Calculations on SnPtS$_{4}$ (P3m1) (biaxially strained by -0.8% in the (0001) plane) with PBE+D3(BJ) yield an E$_{strain}$ of 1.523 meV/atom and a mean biaxial stress (tension positive) of -1.494 GPa.
Calculations on a 2D sheet of SbVSe$_{4}$ (ε$_{yy}$ = +1.6%, other strain components zero, y in-plane and ⊥ shortest lattice vector) with MACE-MPA-0 (machine-learned potential) yield an E$_{strain}$ of 1.516 meV/atom and a 2D uniaxial stress σ (positive in tension) of 0.730 N/m.